Calculated properties

At the PBEsol level, a Zn-on-Hg substitution (site 1 of 2) in ordered HgSn0.5Ge0.5As2 (No. 82) (site fraction 1/8) shows a lattice constant a of 6.003 Å, a lattice constant c of 11.64 Å, a mean distance from the doped site to its 4 nearest neighbours of 2.477 Å and a change in volume per atom of -1.485 %.

At the r2SCAN level, a Cl-on-Se substitution (next to 2 Bi, 1 La and 3 Li) in Li2LaBiSe4 (No. 10) (site fraction 1/16) shows a lattice constant a of 7.001 Å, a lattice constant b of 4.266 Å, a lattice constant c of 7.259 Å, a mean distance from the doped site to its 6 nearest neighbours of 3.030 Å and a change in volume per atom of 0.987 %.

According to r2SCAN, a Pb-on-Al substitution in Fr2AlSb2 (No. 15) (site fraction 1/6) has a lattice constant a of 10.95 Å, a lattice constant b of 15.88 Å, a lattice constant c of 7.269 Å, a mean distance from the doped site to its 4 nearest neighbours of 2.917 Å and a change in volume per atom of 1.852 %.

According to rVV10, Hf2TaS4Se2 (No. 156) has a lattice constant a of 3.626 Å and a lattice constant c of 17.98 Å.

At the PBEsol level, a Ta-on-Hf substitution in ordered Hf0.25Zr0.75Bi (No. 59) (site fraction 1/4) shows a lattice constant a of 5.515 Å, a lattice constant b of 11.02 Å, a lattice constant c of 6.422 Å, a mean distance from the doped site to its 10 nearest neighbours of 3.130 Å and a change in volume per atom of -0.359 %.

At the rVV10 level, Ti3CrTe8 (No. 166) shows a lattice constant a of 7.598 Å and a lattice constant c of 20.48 Å.

At the r2SCAN level, a Co-on-Al substitution in B8 AlAs (site fraction 1/18) shows a lattice constant a of 3.755 Å, a lattice constant c of 5.839 Å, a mean distance from the doped site to its 6 nearest neighbours of 2.536 Å and a change in volume per atom of -1.402 %.

According to r2SCAN, Pd substituting for Pt (site 1 of 2) in Pt4Cu3 (R3) (1 in 16) has a lattice constant a of 7.130 Å, a lattice constant c of 6.592 Å, a mean distance from the doped site to its 12 nearest neighbours of 2.699 Å and a change in volume per atom of -0.124 %.

At the r2SCAN level, ordered In0.6Ga0.4P0.6Sb0.4 (No. 22) shows a lattice constant a of 5.980 Å, a lattice constant b of 5.978 Å, a lattice constant c of 30.09 Å, a density of 5.066 g/cm³, a mean distance to the nearest neighbour of 2.548 Å and a mean distance from P to its 4 nearest neighbours of 2.534 Å.

According to r2SCAN, a Sb-on-Hg substitution (site 2 of 4) in Cd3Hg4Te7 (No. 8) (site fraction 1/8) has a lattice constant a of 33.26 Å, a lattice constant b of 4.644 Å, a lattice constant c of 6.684 Å, a mean distance from the doped site to its 4 nearest neighbours of 3.034 Å and a change in volume per atom of 2.124 %.

At the r2SCAN level, Ba2NiBiO6 (No. 139) shows a lattice constant a of 5.782 Å, a lattice constant c of 8.172 Å, a density of 7.759 g/cm³, a mean distance to the nearest neighbour of 2.153 Å and a mean distance from Ba to its 12 nearest neighbours of 2.892 Å.

At the HSE06 level, MgBeSe2 (Cm) shows a lattice constant a of 12.89 Å, a lattice constant b of 3.867 Å and a lattice constant c of 6.925 Å.

According to r2SCAN, HfTiGe (No. 189) has a lattice constant a of 7.047 Å, a lattice constant c of 3.688 Å, a density of 9.391 g/cm³, a mean distance to the nearest neighbour of 2.673 Å and a mean distance from Ti to its 4 nearest neighbours of 2.621 Å.

At the PBEsol level, Fe2ZrSi2 (No. 139) shows a lattice constant a of 3.807 Å, a lattice constant c of 9.262 Å, a density of 6.410 g/cm³, a mean distance to the nearest neighbour of 2.359 Å and a shortest distance between two atoms of 2.213 Å.

According to r2SCAN, an Au-on-Mg substitution in huanzalaite (MgWO4) (site fraction 1/4) has a lattice constant a of 4.747 Å, a lattice constant b of 5.812 Å, a lattice constant c of 4.956 Å, a mean distance from the doped site to its 6 nearest neighbours of 2.236 Å and a change in volume per atom of 4.235 %.

At the r2SCAN+D3(BJ) level, a P-on-S substitution (1-fold site) in BiSbOS2 (No. 129) (25% P substitution) shows a lattice constant a of 3.857 Å, a lattice constant c of 14.04 Å, a mean distance from the doped site to its nearest neighbour of 2.438 Å and a change in volume per atom of 0.730 %.

According to PBEsol, a C-on-N substitution (site 3 of 4) in YInGa4N6 (No. 8) (5.56% C substitution) has a lattice constant a of 5.816 Å, a lattice constant b of 10.13 Å, a lattice constant c of 5.263 Å, a mean distance from the doped site to its 4 nearest neighbours of 2.165 Å and a change in volume per atom of 0.488 %.

At the HSE06 level, a W-on-Mg substitution in MgAl2O4 (No. 63) (site fraction 1/6) shows a lattice constant a of 2.795 Å, a lattice constant b of 9.194 Å, a lattice constant c of 9.408 Å, a mean distance from the doped site to its 6 nearest neighbours of 2.192 Å and a change in volume per atom of 1.751 %.

According to r2SCAN, ordered Cd0.2Zn0.8Te (No. 8) has a lattice constant a of 14.54 Å, a lattice constant b of 4.376 Å and a lattice constant c of 10.75 Å.

According to r2SCAN, a Na-on-Zn substitution in spinel ZnGa2O4 (site fraction 1/8) has a lattice constant a of 8.357 Å, a mean distance from the doped site to its 4 nearest neighbours of 2.122 Å and a change in volume per atom of 1.062 %.

At the PBEsol level, a film, in (100) orientation, of Ca2MgPt2 (thickness: approx. 9 Å) shows a lattice constant a of 5.771 Å, a lattice constant b of 8.675 Å, a mean distance to the nearest neighbour of 2.700 Å and a height between the outermost atoms of 6.630 Å.

According to r2SCAN, an In-on-Fe substitution (6-fold site) in Fe3O4 (No. 141) (site fraction 1/12) has a lattice constant a of 6.016 Å, a lattice constant c of 8.512 Å, a mean distance from the doped site to its 6 nearest neighbours of 2.145 Å and a change in volume per atom of 2.096 %.

At the r2SCAN level, Ag4Zn8Ga (No. 25) shows a lattice constant a of 2.808 Å, a lattice constant b of 4.356 Å and a lattice constant c of 16.78 Å.

At the r2SCAN level, O substituting for F (site 2 of 2) in Sr2ZnTe2F2 (P-4m2) (1 in 8) shows a lattice constant a of 4.213 Å, a lattice constant c of 9.578 Å, a mean distance from the doped site to its 4 nearest neighbours of 2.362 Å and a change in volume per atom of 1.181 %.